Computed values

the insertion of GeCl2 into H3C-SiH3 by ωB97M-V (PySCF) -> singlet–triplet gap of the inserting species 277.43 kJ/mol
the insertion of InH into H3Si-SiH3 by CCSD(T) (Psi4, basis: cc-pV(T+d)Z) -> singlet–triplet gap of the inserting species 191.66 kJ/mol